Computed values

Formula; Symmetry; Case; Functional; Remark; Electron work function [eV]; observed
CoB; I41/amd; (110) surface, 4.1 Å film; HSE06; -; 5.19; -
V3Rh7; C2/m; (110) surface, 14.5 Å film; HSEsol; -; 4.70; -
Au8Ge; I4/mmm; (110) surface plane, 18.5 Å slab; HSE06; -; 4.82; -
YMn2Si2; I4/mmm; (100) surface, 3.8 Å film; vdW-DF-C09; -; 4.09; -
B19 WIr; Pmma; (001) surface plane, 19.2 Å slab; PBEsol; -; 5.19; -
Sc2NiAl; -; (110) film, about 9 Å thick, with Mg for the outermost Al; PBEsol; -; 3.93; -
GaSe (gallium selenide); -; chlorine dopant on a selenium site in a sheet, substitution level 1/18; WC; doubtful; 3.62; -
PbFCl-type cerium oxychloride; -; (100) surface plane, 6.0 Å slab; PBEsol; -; 2.23; -
BaMgAu2Al2; P-3m1; (11-20) surface plane, 9.0 Å slab; mBEEF; -; 3.63; -
SrMg2Pt; Cmcm; (001) surface plane, 12.2 Å slab; v2-sregTM; -; 3.39; -
Au4Ag5; I4/mmm; (110) surface plane, 6.1 Å slab; PBEsol; doubtful: the k-mesh, or the interpolation on it, may be too coarse; 4.81; -
RuIr2Si2; P-3m1; (10-11) surface plane, 11.4 Å slab; OFR2; -; 4.79; -
Y2NiSi2; C2/m; (010) surface plane, 8.3 Å slab; HSE03; -; 3.63; -
rock-salt indium arsenide; -; (110) surface plane, 12.0 Å slab; PBEsol; -; 4.71; InAs (F-43m): work function = 4.9 eV (single crystal, (110) face, cleaved facet)
MnCoSn4; -; (100) surface slab, around 10 Å in thickness; r²SCAN; doubtful; 4.24; -
Sc2SnN; P63/mmc; (11-20) surface plane, 4.9 Å slab; LDA; -; 3.14; -
Zr6CO2; -; (10-10) film, about 15 Å thick (on the ordered crystal's own axes), with S for the outermost O; HSEsol; -; 3.36; -
Ag4SnSe5; -; (001) surface slab, roughly 8 Å in thickness, outermost Sn sites occupied by Ti; HSE06; -; 6.10; -
TiAl2; Pmmn; (001) surface plane, 8.4 Å slab; r²SCAN; -; 4.69; -
ZrAuAl2; Cmcm; (001) surface, 13.4 Å film; r²SCAN; -; 4.29; -
LaScPd2; P4/mmm; (110) surface plane, 7.2 Å slab; r2SCAN+SOC; -; 3.00; -
Nb2Co3Sn; P63/mmc; (10-10) surface plane, 12.9 Å slab; PBEsol; -; 4.33; -
HgBi2; P-3m1; (0001) surface plane, 10.7 Å slab; HSE06; -; 4.32; -
TaRu3Ge2; P4/mmm; (110) surface plane, 8.5 Å slab; rev-vdW-DF2; -; 4.82; -